According to HSE06 on r2SCAN+rVV10 geometries, polar o-HfO₂ co-doped on the cation sublattice with Y (12.5%) and Ta (12.5%) (stress-free, one quasi-random Hf24Y4Ta4O64 cell, lowest unconstrained path found for polarization reversal in 32 formula units) has a computed energy gap (at the transition state) of 5.40 eV.
According to dielectric-dependent range-separated hybrid r2SCAN, Mo/2H-MoS₂ (adatom on a free-standing monolayer, εxx = εyy = +4%) has a ground-state charge for electron chemical potential at midgap of 1 e, a highest thermodynamically stable charge state of 1 e and a most negative thermodynamically stable charge of -1 e.
According to ωB97M-V//ωB97X-D3(BJ), gaseous GeMeBr3 (name: tribromo(methyl)germane) has a weight of Br-centered 4p orbitals in the vertical-ionization hole orbital of 100 % and a r.m.s. radius of the orbital that loses an electron on vertical ionisation of 2.5 Å.
According to HSE06 ΔSCF on r2SCAN geometries, a S–vacancy defect pair (S_O–v_O) in beta-gallium sesquioxide (C2/m) (charge +2, on the O site with 4 Ga at 1.87 to 2.07 Å and the O site with 3 Ga at 1.84 to 1.94 Å, atom: Ga with 4 O at 1.84 to 2.16 Å and 1 S at 2.23 Å, 2.2 Å from the defect) (remark: such values missed their lab check, which had only other elements) has a Ga 2p core-level shift relative to the same site in the perfect crystal of 0.95 eV and a Ga 2p XPS chemical shift vs. the mean of all gallium sites in the defect-free crystal of 0.91 eV.